Computed values

CrRhO3 [Pna21]
functional: HSE06
maximum on-site magnetic moment: 2.42 μ_B
μ_0M: 0.72 T
E(lowest non-FM order) − E(FM): 2 meV per magnetic atom

TaAg3S4 [P-43m]
functional: r²SCAN
total magnetic moment per atom: 0.0 Bohr magnetons per atom